Formula, Symmetry, System, Method, Remark, Result
amorphous-phase Al2SiO5, -, one Ne atom, r2SCAN on r2SCAN+rVV10 geometries, not checked against measurements; a learned potential made the glass, "activation energy for permeation, from the gas phase to the top of the easiest path through the glass (median of 5 cells) 1.74 eV"
α-gallium mononitride, -, "Fe_Ga–S_N, charge 0, Cs symmetry, local vibrational mode: the 2nd highest of 3, in a phonon gap", DFT-r2SCAN, "its lab check passed, but had no case like this", vibrational frequency in the harmonic approximation 406 cm^-1; harmonic vibrational wavenumber after ³²S → ³⁴S isotopic substitution at the S atom of the defect 397 cm^-1
elementary step *SiH2I2 → *SiHI2 + *H on Si-terminated C54-TiSi2(111) in the presence of 10.3 preadsorbed CH3 per nm², -, 1.36 nm² cell, harmonic transition-state theory on rev-vdW-DF2, "this method missed its lab check on clean surfaces' barriers; the surface itself rearranges; the layer rearranges into a lower form than its reference; the layer has a lower arrangement that the search missed; counts from the reactant's rearranged layer; may include a further rebuilding of the surface; the barrier may be too low, as DFT didn't follow the whole path", base-10 logarithm of the forward reaction rate constant in s⁻¹ at 200 °C -2.1; base-10 logarithm of the forward reaction rate constant in s⁻¹ at 300 °C 0.4; base-10 logarithm of the forward reaction rate constant in s⁻¹ at 400 °C 2.2
the aqueous oxidation of the Ge-Si bond of Ge(SiH3)(OH)2-SiH3 (a cluster model of SiGe) by H2O2 with NH3, -, "3 further explicit waters, etchant at 1 mol/L, its parts already together, an alternative to the lowest path found, multistep oxidation", PBE0-D3(BJ)/SMD//B3LYP-D4, this method missed its lab check; ωB97M-V's barriers for Ge and SiGe are far above those from measured etch rates, "free energy of activation ΔG_act (25 °C, max. rise from reactants or any prior minimum) 49.3 kJ mol⁻¹"
aluminium nitride (AlN), P63mc, "periodically ordered alloy containing 1 Bi_N per 8 N lattice sites, wurtzite structure, neutral Al8N7Bi cell of symmetry P3m1, in shear on (10-10) along [-12-10], other stresses relaxed", DFT-r2SCAN, -, length of the most stretched Al–N bond at 0% shear strain 2.006 angstrom; length of the most stretched Al–N bond at 1.4% shear strain 2.014 angstrom; length of the most stretched Al–N bond at 3.5% shear strain 2.027 angstrom; length of the most stretched Al–N bond at 7% shear strain 2.053 angstrom; length of the most stretched Al–N bond at 10.5% shear strain 2.092 angstrom; length of the most stretched Al–N bond at 12.2% shear strain 2.118 angstrom
Ga2O3 with an amorphous structure, -, "O atom (of a hydroxyl; neighbours Ga at 1.91 Å (which has 5 O), Ga at 1.98 Å (6 O); H at 0.968 Å; 0.97 Å from the defect) at interstitial H (charge -1; as a hydroxyl; nearest metals Ga at 2.4 Å, Ga at 2.6 Å, Ga at 2.8 Å, Ga at 2.8 Å and Ga at 2.9 Å)", LAK ΔSCF on r2SCAN geometries, "a learned potential made the glass; metals trap two of the electrons; without the cell's charged background, about 0.2 eV higher per unit of positive charge", O 1s core-level binding energy shift relative to the O average in the defect-free film 1.36 eV
bare anatase TiO2(101), -, "surface Ti atom (bonded to 5 O, and to N of the adsorbate; 0.7 Å below the adsorbate-free surface's top heavy atom) beside intact adsorbed N2H4, coverage 0.86 per nm²", r2SCAN on r2SCAN+rVV10 geometries, "less sure, as electrons probably drifted into a level that the hole pulls down", Bader charge of Ti with the core hole (hole charge included) 2.06 e
4H-carborundum, P63mc, "Ga_Si–Mg_Si, 4H polytype, charge 0, Cs symmetry, local vibrational mode: the 2nd highest of 3, mostly of atoms other than the defect's Mg, in a phonon gap", RPBE at r2SCAN's lattice, "its lab check passed, but had no case like this", vibrational frequency in the harmonic approximation 646 cm^-1
hydroxylated (101) face of α-cristobalite SiO2 with 4.9 OH nm⁻² present as single silanols, -, "band of the bend of OH bonded to Si (the higher in wavenumber of 2 such; one mode per cell) at the reacting site before the step Hf-O-H* + AlMe3 → Hf-O-AlMe2* + CH4 (earlier: HfCl4 binds at O-H and loses Cl as HCl, then H2O replaces the grafted group's Cl with OH, releasing HCl (three times)), 1.6 nm² cell", r2SCAN+rVV10, not checked against measurements, IIR per cell (E ⊥ surface) 42 km/mol
the gas-phase ligand exchange ReCl5 + SiH2I2 → ReCl4I + SiH2ClI, -, -, r2SCAN-D4//ωB97X-D3(BJ) (ωB97X-V for some structures), not checked against measurements; strong spin-orbit coupling is left out, activation enthalpy at 298 K relative to the separated reactants on the triplet surface 42.5 kJ mol⁻¹
Si(111) slab bearing a single chemisorbed OH on every top-layer atom, -, "band of the O-H stretch of weakly hydrogen-bonded OH bonded to Si (mixed with the O-H stretch of OH bonded to Si; one mode per cell) at the reacting site after the step O-H* + SiMe3(NMe2) → O-SiMe3* + HNMe2, 1.2 nm² cell", rev-vdW-DF2, an idealized termination; the product may have lower forms, vibrational frequency in the harmonic approximation 3631 cm^-1
LiF(100), -, "ligand transfer F* + SiHCl(CH3)2 → Cl* + SiHF(CH3)2, which hands Cl to a top Li atom (originally bonded to 5 F), 1.18 nm² cell", ωB97M-V//r2SCAN+rVV10, not checked against measurements, "adsorption energy before reaction (negative if bound) -0.37 eV; reaction energy from the separated reactants to the adsorbed products, before desorption 0.46 eV; overall reaction energy for the lowest-energy surface structure found, separated reactants to separated products -0.13 eV"
"indium zinc oxide (amorphous, 1 In per 5 Zn)", -, "O atom (bonded to 2 In and 2 Zn at 1.99 to 2.19 Å), defect-free, quenched sample 5", r2SCAN with semicore states, such values missed their lab check; a learned potential made the glass, C_Q (e²qQ/h) of ¹⁷O 2.22 MHz
clean platinum (111) surface, -, "reaction CCTBA → CO* + C11H10Co2O5* (dissociative adsorption), 1.07 nm² cell", rev-vdW-DF2//r2SCAN+rVV10, not checked against measurements; its electronic state is in doubt, "adsorption energy before reaction (negative if bound) -2.32 eV; reaction energy ΔE, separated reactants → product -2.60 eV; reaction energy relative to the separated reactants, product at the best site found -4.51 eV"
SiHCl2 adsorbed on Si-terminated tetragonal MoSi2(112) precovered with 3.6 (Cp) per nm², -, 1.65 nm² cell, optB88-vdW//rev-vdW-DF2, "the same calculation in rev-vdW-DF2 missed its lab check on clean surfaces; the layer rearranges into a higher form than its reference, and a lower one may exist; the search may have missed a lower arrangement of the layer", "ΔEf (vs. HCl(g), SiH4(g), H2(g)) -1.73 eV"
the aqueous cleavage of the Si-H bond of Si(SiH3)F2-H (a cluster model of silicon) by OH⁻ with N(CH3)4⁺, -, "3 further explicit waters, etchant at 1 mol/L, its parts already together, associative path", LC-ωPBE-D3(BJ)/SMD//B3LYP-D4, "this method missed its lab check; no saddle was found, so a constrained structure stands in for it", "Gibbs energy of activation for TS1 measured from the separated reactants (Si-O formation and H transfer, 25 °C) 31.5 kJ mol⁻¹"